compound; case; functional; remark; quadrupole coupling C_Q of ¹⁷O [MHz]
amorphous InGaZnO4 of low density (5.53 g/cm³); O atom (bonded to 1 In, 1 Ga and 1 Zn at 1.83 to 2.14 Å), defect-free, quenched sample 8; r2SCAN with semicore states; "such values missed their lab check; a learned potential made the glass"; 5.33